{"formula": "short-circuited Fe(001)/KNbO3(001)/Fe(001) capacitor with a tetragonal P4mm film", "case": "17 cation-containing layers, KO facing the electrodes, body-centred cubic Fe strained into registry with the film, atomically abrupt, monodomain", "xc": "r2SCAN+rVV10", "remark": "not checked against measurements; sensitive to the k-mesh; carriers spilled into the film in r2SCAN+rVV10, so barriers and fields reflect a pinned band edge, not the interface", "out-of-plane electric field in the film (negative when opposite to the polarization) [MV/cm]": -2.7}
{"formula": "(001)-oriented polar orthorhombic Hf0.5Zr0.5O2 (space group Pca2_1) between short-circuited tantalum-terminated TaC(111) electrodes", "case": "thickness: 8 cation planes, alloy: ordered, electrodes: TaC (B1) strained to the film, model: abrupt single-domain, P reference: cubic fluorite", "xc": "r2SCAN+rVV10", "remark": "not checked against measurements", "out-of-plane electric field in the film (negative when opposite to the polarization) [MV/cm]": 4.3}